Simulation summary

- rutile tin(IV) oxide, Al$_{\mathrm{Sn}}$ defect, charge 0, spin 1/2, about C2v symmetry, nucleus: Sn with 6 O at 2.07 to 2.10 Å, 3.67 Å from the atom with the most spin, mean of 2 alike: PBEsol on HSE06 geometries (remark: the isotropic part lacks core polarization) isotropic ¹¹⁹Sn hyperfine coupling constant A$_{iso}$ 43.6 MHz, ¹¹⁹Sn dipolar hyperfine coupling T (A∥ = a$_{iso}$ + 2T) -0.30 MHz